Relaxed structures from a DFT study of Zn on Al's site at the As core of the 90° Shockley partial in AlAs (F-43m)

They can include metastable forms and reference structures, such as a clean host or a free molecule. Learned potentials proposed many of the starting structures, and made any amorphous part.

The defect in the dipole's cell (Al287As288Zn, charge -3), relaxed in r2SCAN:
576
Lattice="19.6482 -19.728 0.0167 22.0094 19.728 -0.0284 0 0 16.0645" pbc="T T T"
Al 22.724 -16.022 0.011
As 22.63 -13.56 0.009
Al 17.998 -12.736 0.008
As 10.983 -10.276 0.015
As 17.976 -10.271 0.008
As 24.897 -10.247 0.007
Al 20.299 -9.45 0.009
As 20.338 -6.99 0.013
As 27.231 -6.996 0.014
Al 15.714 -6.153 0.003
Al 22.66 -6.157 0.011
Al 29.54 -6.191 0.029
Al 8.609 -6.126 0.014
As 29.596 -3.751 0.041
As 8.516 -3.668 0.016
As 15.847 -3.695 0.001
As 22.78 -3.701 0.016
Al 3.812 -2.862 0.005
Al 18.21 -2.874 0.009
Al 25.104 -2.857 0.006
As 18.574 -0.432 0.003
As 25.421 -0.413 0.006
Al 1.101 0.416 0.007
Al 7.929 0.406 0.038
Al 20.897 0.417 -0.003
As 28.208 2.826 0.015
As 35.471 2.839 0.01
As 21.197 2.87 0.006
Al 23.536 3.7 0.008
Al 16.689 3.752 0.006
As 30.641 6.089 0.017
As 16.756 6.193 0.009
As 23.639 6.166 0.005
Al 19.053 6.999 0.004
Al 25.973 6.981 0.01
Al 32.972 6.95 -0.009
As 12.152 9.43 -0.01
As 19.068 9.451 0.002
As 26 9.451 0
Al 14.455 10.23 0.023
Al 21.368 10.282 -0.005
Al 28.329 10.274 0.004
As 21.323 12.741 -0.016
As 28.298 12.744 -0.011
Al 16.716 13.491 -0.009
Al 23.628 13.568 -0.017
Al 18.879 16.83 -0.025
As 3.441 -0.414 0.07
Al 30.623 3.576 0.083
As 14.427 12.67 0.057
Al 31.907 -2.987 0.186
Al 13.973 0.614 0.258
As 32.379 -0.594 0.674
Al 11.648 0.608 1.365
As 34.716 -0.615 1.714
As 12.256 -3.577 1.862
As 10.965 2.934 1.925
As 16.977 -16.844 2.005
Al 19.283 -16.016 2.014
As 19.171 -13.557 2.014
As 26.063 -13.522 1.994
Al 14.468 -12.763 2.014
Al 21.48 -12.736 2.016
As 14.474 -10.276 2.012
As 21.449 -10.277 2.016
As 28.337 -10.273 2.003
Al 30.653 -9.512 2.014
Al 9.825 -9.406 2.027
Al 16.808 -9.45 2.018
Al 23.756 -9.444 2.018
As 30.642 -7.087 2.02
As 16.853 -6.98 2.025
As 23.786 -6.992 2.019
As 9.839 -6.908 2.02
Al 19.192 -6.162 2.022
Al 26.097 -6.174 2.017
Al 12.189 -6.064 1.953
As 5.032 -3.668 2.022
As 19.322 -3.701 2.032
As 26.183 -3.726 2.016
Al 35.129 -3.026 1.99
Al 21.664 -2.863 2.023
Al 28.488 -2.896 2.023
Al 14.701 -2.819 1.992
As 28.771 -0.473 1.964
As 21.967 -0.412 2.03
Al 17.543 0.402 2.044
Al 24.31 0.428 2.001
Al 39.352 0.431 1.977
As 4.224 2.872 1.998
As 17.768 2.862 2.014
As 24.682 2.879 2.021
Al 34.15 3.585 2
Al 20.074 3.697 2.019
Al 27.064 3.672 2.019
Al 6.486 3.759 1.965
Al 13.233 3.796 1.976
As 34.148 6.093 1.993
As 13.294 6.231 2.009
As 20.18 6.159 2.013
As 27.137 6.151 2.02
Al 29.491 6.945 2.032
Al 8.713 7.018 1.962
Al 15.605 6.985 2.015
Al 22.493 6.994 2.013
As 15.613 9.426 2.023
As 29.513 9.443 2.012
As 22.523 9.458 2.005
Al 17.909 10.25 2.012
Al 24.841 10.288 2.006
As 17.871 12.699 2.005
As 24.811 12.755 1.995
Al 20.157 13.546 1.996
Al 27.131 13.594 1.999
As 20.047 16.001 1.979
Al 22.328 16.847 1.979
As 22.018 19.303 1.99
Al 32.931 -6.285 2.107
Al 7.356 -2.79 2.058
As 15.266 -0.424 2.071
Al 4.645 0.426 2.054
As 31.775 2.769 2.107
As 32.876 -3.861 2.231
As 7.026 -0.34 2.18
Zn 31.01 0.413 2.425
As 11.792 -0.388 3.681
Al 35.72 0.401 3.804
Al 11.2 -2.76 3.932
As 38.124 -0.421 3.903
Al 27.707 0.388 3.928
As 20.442 -16.851 4.022
Al 22.74 -16.022 4.028
As 15.673 -13.569 4.016
As 22.628 -13.566 4.024
Al 17.996 -12.745 4.021
Al 24.926 -12.738 4.019
As 10.987 -10.274 4.03
As 17.977 -10.28 4.022
As 24.884 -10.289 4.023
Al 20.299 -9.456 4.024
Al 27.189 -9.486 4.016
Al 13.311 -9.405 4.013
As 27.184 -7.053 4.025
As 20.341 -6.996 4.026
As 13.335 -6.911 3.995
Al 29.501 -6.323 4.027
Al 22.66 -6.16 4.026
Al 15.695 -6.126 4.032
Al 8.683 -6.008 4.032
As 29.473 -3.915 4.013
As 36.284 -3.774 4.014
As 15.797 -3.658 4.046
As 22.782 -3.704 4.029
As 8.713 -3.49 4.039
Al 3.795 -2.873 4.022
Al 18.182 -2.857 4.039
Al 25.105 -2.873 4.021
As 3.456 -0.419 4.02
As 25.38 -0.42 4.022
Al 1.136 0.423 4.003
Al 14.089 0.39 4.046
As 28.216 2.83 4.043
As 14.321 2.863 3.972
As 21.203 2.874 4.031
As 35.445 2.854 3.974
As 7.56 3.016 4.001
Al 16.624 3.679 4.014
Al 23.538 3.709 4.025
Al 37.777 3.69 3.974
Al 9.862 3.788 3.955
As 16.724 6.136 4.019
As 9.855 6.232 3.966
As 23.647 6.177 4.022
Al 12.155 7.018 4.013
Al 19.028 6.966 4.02
Al 25.982 7 4.02
Al 32.981 6.955 4.004
As 19.057 9.422 4.015
As 12.149 9.451 4.021
As 26.022 9.477 4.013
Al 14.466 10.206 4.037
Al 21.358 10.264 4.014
Al 28.355 10.319 4.011
As 21.319 12.724 4.003
As 28.359 12.81 4.002
Al 16.72 13.503 4.015
Al 23.623 13.556 4.002
As 23.504 16.014 3.989
Al 18.876 16.854 3.968
As 18.554 -0.414 4.104
Al 20.892 0.42 4.065
Al 30.643 3.6 4.088
As 30.643 6.104 4.067
As 14.451 12.634 4.064
Al 31.683 -3.014 4.237
Al 8.044 0.617 4.275
As 31.15 -0.618 4.739
Al 10.364 0.605 5.387
As 28.888 -0.615 5.83
As 34.831 -0.484 5.85
Al 39.295 0.415 5.924
As 10.976 2.939 5.942
As 16.953 -16.854 6.014
Al 19.268 -16.029 6.027
As 19.162 -13.566 6.032
As 26.06 -13.522 6.043
Al 14.503 -12.732 6.025
Al 21.474 -12.744 6.034
As 14.489 -10.255 6.017
As 21.442 -10.284 6.034
As 28.337 -10.274 6.026
Al 23.75 -9.453 6.029
Al 30.649 -9.495 6.049
Al 9.827 -9.404 6.037
Al 16.822 -9.443 6.029
As 16.868 -6.98 6.027
As 23.776 -7.001 6.036
As 9.839 -6.908 6.037
Al 19.205 -6.162 6.035
Al 26.09 -6.203 6.037
Al 12.187 -6.063 6.024
As 26.157 -3.757 6.04
As 5.009 -3.701 6.023
As 19.34 -3.704 6.036
As 12.246 -3.574 6.027
Al 28.473 -3.028 6.02
Al 21.683 -2.866 6.043
Al 35.121 -2.945 6
Al 7.32 -2.808 6.031
Al 24.353 0.434 6.045
As 4.214 2.877 6.028
As 17.741 2.862 6.032
As 24.68 2.887 6.037
Al 13.264 3.728 5.989
Al 20.061 3.69 6.034
Al 27.047 3.691 6.023
Al 34.265 3.677 6.022
Al 6.485 3.759 6.035
As 13.287 6.179 6.009
As 20.172 6.154 6.031
As 27.132 6.165 6.033
As 34.192 6.154 6.011
Al 8.714 7.013 5.987
Al 15.596 6.961 6.028
Al 22.488 6.986 6.029
Al 29.476 6.985 6.044
As 15.614 9.401 6.037
As 22.519 9.45 6.024
As 29.507 9.47 6.027
Al 17.909 10.236 6.021
Al 24.837 10.275 6.022
As 17.879 12.683 6.011
As 24.801 12.738 6.011
Al 20.158 13.553 6.005
Al 27.12 13.57 6.007
As 20.042 16.015 5.981
Al 22.326 16.857 5.991
As 22.009 19.316 5.969
As 30.64 -7.064 6.057
Al 32.948 -6.306 6.083
As 32.912 -3.88 6.134
Al 14.661 -2.796 6.073
As 6.751 -0.408 6.108
As 22.027 -0.418 6.055
Al 4.478 0.416 6.067
Al 17.37 0.415 6.097
As 31.941 2.822 6.124
As 14.983 -0.349 6.199
Al 32.589 0.415 6.37
As 10.221 -0.404 7.686
Al 35.95 0.377 7.836
Al 10.835 -2.785 7.941
As 20.426 -16.854 8.04
Al 22.723 -16.022 8.046
As 15.674 -13.565 8.037
As 22.629 -13.559 8.043
Al 17.997 -12.739 8.042
Al 24.918 -12.694 8.037
As 10.988 -10.268 8.049
As 17.977 -10.272 8.042
As 24.897 -10.246 8.04
Al 13.321 -9.433 8.032
Al 20.301 -9.449 8.044
Al 27.209 -9.443 8.034
As 13.366 -6.955 8.011
As 20.345 -6.986 8.048
As 27.232 -6.994 8.047
Al 15.718 -6.15 8.039
Al 22.669 -6.154 8.05
Al 8.609 -6.126 8.049
As 36.283 -3.801 7.991
As 15.853 -3.693 8.037
Al 3.81 -2.862 8.04
Al 18.217 -2.871 8.05
As 18.586 -0.428 8.046
As 25.563 -0.414 7.991
As 38.268 -0.436 7.962
Al 1.092 0.415 8.045
Al 27.964 0.402 7.981
As 35.466 2.821 8.016
As 7.625 2.881 8.015
As 21.2 2.873 8.044
As 28.244 2.856 8.013
As 14.401 3.014 8.024
Al 23.538 3.704 8.047
Al 37.781 3.693 8.009
Al 9.88 3.772 7.957
Al 16.687 3.755 8.042
As 30.647 6.125 8.046
As 9.85 6.214 7.99
As 16.754 6.196 8.044
As 23.639 6.168 8.042
Al 12.157 6.991 8.019
Al 19.051 7.003 8.039
Al 25.975 6.978 8.046
Al 32.986 6.962 8.025
As 12.149 9.428 8.033
As 26.001 9.448 8.035
As 19.066 9.454 8.037
Al 14.463 10.196 8.045
Al 21.366 10.284 8.03
Al 28.328 10.276 8.04
As 21.321 12.744 8.02
As 28.298 12.745 8.024
Al 16.721 13.484 8.011
Al 23.627 13.569 8.018
As 23.511 16.028 8.005
Al 18.881 16.829 7.992
Al 29.546 -6.201 8.064
As 8.516 -3.668 8.052
As 22.804 -3.693 8.053
As 29.605 -3.745 8.062
Al 25.138 -2.859 8.055
As 3.435 -0.414 8.105
Al 7.93 0.406 8.074
Al 20.915 0.417 8.051
Al 30.642 3.635 8.085
As 14.445 12.625 8.064
Al 31.935 -3.027 8.192
Al 13.97 0.616 8.293
As 32.491 -0.624 8.595
Al 11.646 0.609 9.4
As 34.786 -0.631 9.721
As 12.256 -3.578 9.895
As 16.964 -16.852 10.04
Al 19.272 -16.021 10.049
As 19.168 -13.56 10.049
As 26.063 -13.519 10.029
Al 14.467 -12.774 10.049
As 14.474 -10.285 10.045
As 21.455 -10.274 10.05
As 28.333 -10.268 10.04
Al 12.19 -6.064 9.987
Al 35.139 -3.056 10.014
Al 14.7 -2.819 10.025
Al 24.433 0.413 10.036
Al 39.296 0.416 10.01
As 4.223 2.873 10.033
As 10.964 2.935 9.959
As 17.768 2.867 10.049
As 24.705 2.872 10.045
Al 34.168 3.56 10.031
Al 6.485 3.761 9.999
Al 13.231 3.797 10.01
As 27.146 6.137 10.048
As 34.145 6.073 10.023
As 13.294 6.231 10.044
As 20.179 6.163 10.048
Al 8.711 7.022 9.998
Al 22.492 6.996 10.049
As 29.514 9.443 10.047
As 22.521 9.46 10.04
Al 17.904 10.258 10.045
Al 24.84 10.287 10.04
As 17.862 12.709 10.039
As 24.808 12.754 10.03
Al 20.149 13.553 10.028
Al 27.129 13.594 10.033
As 20.031 16.008 10.011
Al 22.314 16.851 10.01
As 21.981 19.305 10.014
Al 21.479 -12.734 10.05
Al 16.809 -9.452 10.053
Al 30.644 -9.499 10.055
Al 9.827 -9.408 10.064
Al 23.763 -9.435 10.053
As 30.632 -7.071 10.07
As 16.859 -6.98 10.059
As 23.803 -6.98 10.055
As 9.84 -6.91 10.054
Al 32.947 -6.349 10.104
Al 19.2 -6.159 10.058
Al 26.117 -6.155 10.057
As 5.029 -3.668 10.056
As 19.341 -3.697 10.066
As 26.231 -3.7 10.063
Al 21.691 -2.857 10.063
Al 28.557 -2.894 10.088
Al 7.354 -2.79 10.092
As 15.265 -0.423 10.103
As 22.053 -0.409 10.053
As 28.864 -0.442 10.061
Al 4.64 0.426 10.088
Al 17.541 0.406 10.077
As 31.748 2.798 10.119
Al 20.074 3.702 10.054
Al 27.085 3.654 10.063
Al 29.493 6.948 10.074
Al 15.604 6.987 10.052
As 15.612 9.426 10.062
As 32.916 -3.953 10.188
As 7.022 -0.34 10.214
Al 31.16 0.383 10.355
As 11.79 -0.389 11.713
Al 35.601 0.334 11.911
Al 13.31 -9.411 12.046
As 13.335 -6.916 12.027
Al 11.198 -2.761 11.963
As 3.441 -0.418 12.048
As 38.081 -0.419 11.952
Al 1.115 0.421 12.028
As 35.41 2.809 12.02
As 14.322 2.863 12.004
As 7.561 3.017 12.033
Al 16.622 3.684 12.047
Al 37.746 3.66 12.012
Al 9.862 3.791 11.988
As 9.856 6.235 11.998
As 23.652 6.171 12.05
Al 32.985 6.939 12.046
Al 12.154 7.024 12.046
As 19.052 9.428 12.049
As 26.023 9.47 12.043
Al 21.354 10.269 12.047
Al 28.355 10.315 12.047
As 21.311 12.729 12.036
As 28.359 12.807 12.035
Al 23.616 13.559 12.034
As 23.494 16.017 12.02
Al 18.86 16.868 12.007
As 20.439 -16.85 12.053
Al 22.738 -16.018 12.06
As 15.661 -13.591 12.051
As 22.632 -13.559 12.056
Al 17.986 -12.754 12.055
Al 24.93 -12.724 12.052
As 10.989 -10.286 12.063
As 17.976 -10.286 12.055
As 24.898 -10.27 12.057
Al 20.3 -9.455 12.057
Al 27.203 -9.45 12.052
As 20.352 -6.994 12.059
As 27.218 -7.007 12.065
Al 22.673 -6.151 12.063
Al 29.526 -6.212 12.078
Al 15.695 -6.127 12.063
Al 8.682 -6.01 12.064
As 29.564 -3.784 12.106
As 36.268 -3.763 12.066
As 15.8 -3.659 12.075
As 22.815 -3.695 12.064
As 8.712 -3.491 12.07
Al 3.787 -2.871 12.054
Al 18.186 -2.856 12.065
Al 25.149 -2.856 12.083
As 18.57 -0.413 12.121
As 25.501 -0.413 12.07
Al 14.087 0.391 12.077
Al 20.916 0.417 12.072
As 28.223 2.828 12.093
As 21.212 2.873 12.056
Al 23.552 3.701 12.056
As 16.722 6.143 12.058
As 30.649 6.091 12.098
Al 19.026 6.971 12.053
Al 25.988 6.99 12.052
As 12.148 9.457 12.054
Al 14.465 10.215 12.078
As 14.443 12.641 12.107
Al 16.709 13.516 12.053
Al 31.846 -2.956 12.168
As 32.295 -0.617 12.16
Al 27.889 0.352 12.19
Al 30.628 3.587 12.165
Al 8.044 0.618 12.307
Al 10.364 0.607 13.418
As 16.944 -16.86 14.049
As 14.482 -10.269 14.049
Al 39.281 0.406 13.957
As 10.977 2.94 13.974
Al 13.266 3.729 14.02
As 13.289 6.181 14.039
Al 8.716 7.021 14.017
Al 24.837 10.273 14.05
As 17.87 12.691 14.048
As 24.799 12.738 14.039
Al 20.15 13.558 14.04
Al 27.118 13.57 14.037
As 20.031 16.018 14.017
Al 22.316 16.859 14.025
As 22.002 19.317 14.005
Al 19.259 -16.032 14.057
As 19.162 -13.567 14.063
As 26.063 -13.517 14.074
Al 14.487 -12.751 14.059
Al 21.475 -12.74 14.065
As 21.45 -10.278 14.066
As 28.341 -10.264 14.057
Al 16.816 -9.451 14.06
Al 30.649 -9.474 14.076
Al 9.826 -9.41 14.069
Al 23.759 -9.437 14.062
As 16.865 -6.986 14.057
As 23.798 -6.983 14.07
As 30.643 -7.043 14.088
As 9.838 -6.912 14.068
Al 32.943 -6.26 14.125
Al 19.202 -6.165 14.063
Al 26.113 -6.154 14.074
Al 12.186 -6.065 14.055
As 5.006 -3.7 14.052
As 19.337 -3.708 14.061
As 26.232 -3.709 14.089
As 12.246 -3.575 14.057
Al 21.681 -2.868 14.064
Al 35.122 -2.907 14.072
Al 7.319 -2.808 14.061
Al 14.661 -2.797 14.101
Al 28.535 -2.807 14.105
As 29.111 -0.455 14.124
As 34.883 -0.459 14.063
As 6.748 -0.408 14.136
As 22.023 -0.421 14.067
Al 4.474 0.416 14.093
Al 17.374 0.413 14.114
Al 24.354 0.421 14.057
As 4.215 2.879 14.057
As 17.744 2.86 14.06
As 24.686 2.879 14.068
Al 34.223 3.621 14.069
Al 20.065 3.687 14.058
Al 27.058 3.687 14.085
Al 6.486 3.762 14.065
As 34.178 6.115 14.052
As 20.174 6.152 14.059
As 27.133 6.163 14.066
Al 15.594 6.973 14.066
Al 22.491 6.983 14.057
Al 29.481 6.97 14.085
As 15.608 9.416 14.083
As 22.519 9.448 14.051
As 29.509 9.459 14.059
Al 17.906 10.243 14.056
As 32.905 -3.839 14.182
As 14.985 -0.35 14.225
As 31.899 2.748 14.17
Al 32.453 0.292 14.365
As 10.22 -0.404 15.717
As 13.363 -6.959 16.041
As 36.281 -3.8 16.048
Al 10.835 -2.785 15.971
As 38.309 -0.435 16.03
Al 27.798 0.352 15.974
Al 36.008 0.406 15.979
As 7.626 2.882 16.045
Al 37.779 3.704 16.043
Al 9.881 3.773 15.988
As 9.853 6.215 16.019
Al 12.159 6.993 16.047
As 23.513 16.027 16.033
As 20.428 -16.854 16.068
As 15.677 -13.557 16.07
Al 24.919 -12.694 16.068
Al 13.316 -9.437 16.061
Al 27.209 -9.441 16.065
As 14.402 3.013 16.054
